compound; symmetry; case; theory; result; measured
cubic Ta3Ru; Fm-3m; -; r2SCAN; "density of states within about 0.2 eV of the Fermi level 0.593 states/eV per atom; mean Fermi velocity 5.192 10⁵ m/s; Drude plasma energy (mean over directions) 5.784 eV; resistivity times mean free path, ρλ (mean over directions) 10.19 10⁻¹⁶ Ω m²; energy relative to the P4/mmm structure 76.10 meV/atom"; -
rhombohedral V2AuC; R3m; -; r2SCAN+SOC; "density of states within about 0.2 eV of the Fermi level 0.637 states/eV per atom; mean Fermi velocity 3.033 10⁵ m/s"; -
tetragonal Y3AuCu2; P4/mmm; -; PBEsol; "density of states within about 0.2 eV of the Fermi level 0.587 states/eV per atom; shear modulus (Hill average) 35.72 GPa; Young's modulus (Hill average) 93.78 GPa; elastic constant C11 126.0 GPa; elastic constant C12 60.40 GPa; elastic constant C13 63.13 GPa"; -
Ba2CoAgC; P4/mmm; at 6 GPa; HSE06; density of states within about 0.2 eV of the Fermi level 0.452 states/eV per atom; -
tetragonal MnGaGe; P4/nmm; -; HSE06; "density of states within about 0.2 eV of the Fermi level 0.220 states/eV per atom; spin polarisation near the Fermi level 2.45 %; largest spin moment on one atom 4.023 μB"; ordered moment 1.66 μB (Cu2Sb type, for Mn, M(I) site)
cubic TaRh2Cu; Fm-3m; -; r2SCAN+D3(BJ); "density of states within about 0.2 eV of the Fermi level 0.234 states/eV per atom; mean Fermi velocity 4.922 10⁵ m/s"; -
rhombohedral HgGaSSe; R3m; -; vdW-DF2; density of states within about 0.2 eV of the Fermi level 0.697 states/eV per atom; -
CaHfCu2; P4/mmm; -; LDA; "density of states within about 0.2 eV of the Fermi level 0.801 states/eV per atom; mean Fermi velocity 3.170 10⁵ m/s"; -
cubic CaYZn4; F-43m; -; LDA; density of states within about 0.2 eV of the Fermi level 0.427 states/eV per atom; -
Mn2CoZn; P4mm; -1.5% biaxial strain in the (100) plane; mBEEF; "density of states within about 0.2 eV of the Fermi level 0.835 states/eV per atom; mean Fermi velocity 2.468 10⁵ m/s; spin polarisation near the Fermi level -55.81 %; largest spin moment on one atom 3.903 μB"; -
SrHfIr2Al; I-4m2; -; LDA; density of states within about 0.2 eV of the Fermi level 0.494 states/eV per atom; -
tetragonal HfNi; P4/nmm; -; WC; "density of states within about 0.2 eV of the Fermi level 1.169 states/eV per atom; mean Fermi velocity 2.012 10⁵ m/s"; -